[r2SCAN+U] GaLiO4V [C2/m]: O 2p orbital occupancy per atom = 5.0, DOS-weighted average of E − E_VBM over occupied O 2p states = -3.53 eV
[HSE06] AsHSe2 [P-1]: computed energy band gap = 0.4 eV
[r2SCAN+rVV10 shifted to the HSE06 gap] Br8Cs3PbTl3 [R-3m]: refractive index extrapolated to infinite wavelength = 1.86, high-frequency dielectric constant ε∞ = 3.47, refractive index at 589 nm = 1.92, birefringence Δn at long wavelengths = 0.014, optical birefringence at 589 nm = 0.018, Vd = 20
[r2SCAN] LaTa2N4 [Cmcm]: average Bader charge of La = 1.86 e, average Bader charge of Ta = 2.45 e, average Bader charge of N = -1.69 e
[r2SCAN] Ca2MgO6Rh [P2_1/c]: maximum spin moment within an atomic sphere = 1.21 μB, ΔE (lowest non-altermagnetic order minus lowest altermagnetic order) = -0.6 meV per magnetic atom
[r2SCAN] HfPt2Si [Cmcm]: unscreened Drude ħω_p = 3.68 eV, smallest eigenvalue of the unscreened plasma frequency tensor = 2.60 eV, energy of the lowest-lying plasmon = 20.10 eV, solar energy absorption of an opaque layer = 52 %, light transmittance τv of a 10 nm layer = 19 %, width of the hyperbolic frequency range = 0.00 eV
[r2SCAN] CuNi5 [P-6m2]: orbital-resolved DOS at EF for Ni 3d (eV⁻¹ per Ni atom) = 1.17, orbital-resolved DOS at EF for Cu 3d (eV⁻¹ per Cu atom) = 0.11
[r2SCAN] Co2Ga9Sc3 [Immm]: shortest Ga–Ga distance = 2.47 Å, minimum Co–Ga interatomic distance = 2.52 Å, minimum Sc–Co interatomic distance = 2.80 Å, minimum Sc–Ga interatomic distance = 2.93 Å
[r2SCAN] GaMg3Pd2 [P4/mmm]: ρλ product along the least favorable axis = 12.9 ×10⁻¹⁶ Ω m²
[r2SCAN] NaO2Y [C2/c]: average volume of sodium atoms by Bader partitioning = 8.2 Å3, average volume of yttrium atoms by Bader partitioning = 12.5 Å3, average volume of oxygen atoms by Bader partitioning = 16.8 Å3
[r2SCAN shifted to the HSE06 gap] CeAg2ZnF8 [P-1]: n(589 nm) at 42° from the b axis = 2.33, RI at 589 nm (vibration direction 18° from a) = 2.05, refractive index (589 nm, 44° from c) = 2.68
[r2SCAN] Fe4MnMo [F-43m]: Mo 4d orbital occupancy per atom = 5.4, mean energy of the filled molybdenum 4d states measured from the Fermi level = -2.89 eV, Mn 3d orbital occupancy per atom = 5.6, mean energy of the filled manganese 3d states measured from the Fermi level = -2.64 eV, Fe 3d orbital occupancy per atom = 6.8, mean energy of the filled iron 3d states measured from the Fermi level = -2.68 eV